Computed values

With DFT-r2SCAN, we obtain for YZr2Rh3 [P4/mmm] a density of 8.629 g/cm³, a mean distance to the nearest neighbour of 2.824 Å, a lattice constant a of 3.283 Å, a lattice constant c of 10.35 Å and a mean distance from the Zr site to its 8 nearest neighbours of 2.809 Å. Calculations on Nb6SnIr intermetallic [Pm-3, no. 200] with DFT-PBEsol yield a density of 10.39 g/cm³, a mean distance to the nearest neighbour of 2.608 Å, a lattice constant a of 5.177 Å, a mean distance from Ir to its 12 nearest neighbours of 2.877 Å and a mean distance from Sn to its 12 nearest neighbours of 2.911 Å. Calculations on Ag2AuCu2 intermetallic [Cm, no. 8] with DFT-r2SCAN yield a density of 11.88 g/cm³, a mean distance to the nearest neighbour of 2.657 Å, a lattice constant a of 8.420 Å, a lattice constant b of 4.047 Å, a lattice constant c of 5.858 Å and a β of the conventional cell of 130.9 °. With DFT-r2SCAN, we obtain for Ti3Pd2Zn intermetallic [P4mm, no. 99] a density of 7.534 g/cm³, a mean distance to the nearest neighbour of 2.683 Å, a lattice constant a of 3.086 Å, a lattice constant c of 9.766 Å and a mean distance from the Ti site to its first shell of neighbours of 2.906 Å. With DFT-r2SCAN, we obtain for Sc2GaAl2N5 [R3m] a density of 4.840 g/cm³, a mean distance to the nearest neighbour of 2.119 Å, a lattice constant a of 3.023 Å, a lattice constant c of 36.90 Å and a mean distance from the Ga site to its 6 nearest neighbours of 2.125 Å. Calculations on ordered Zn0.5Cd0.5S [P-4m2, no. 115] with DFT-r2SCAN yield a density of 4.500 g/cm³, a mean distance to the nearest neighbour of 2.398 Å, a mean distance from Zn to its 4 nearest neighbours of 2.355 Å and a mean distance from Cd to its 4 nearest neighbours of 2.528 Å. With DFT-r2SCAN, we obtain for Ti3Ni2Ga intermetallic [P4/mmm, no. 123] a density of 6.488 g/cm³, a mean distance to the nearest neighbour of 2.609 Å, a lattice constant a of 2.875 Å, a lattice constant c of 10.24 Å and a mean distance from the Ni site to its 8 nearest neighbours of 2.591 Å. Calculations on AgAu2Al intermetallic [P63/mmc, no. 194] with DFT-r2SCAN yield a density of 12.27 g/cm³, a mean distance to the nearest neighbour of 2.691 Å, a lattice constant a of 4.351 Å, a lattice constant c of 8.730 Å and a mean distance from the Ag site to its 8 nearest neighbours of 2.900 Å.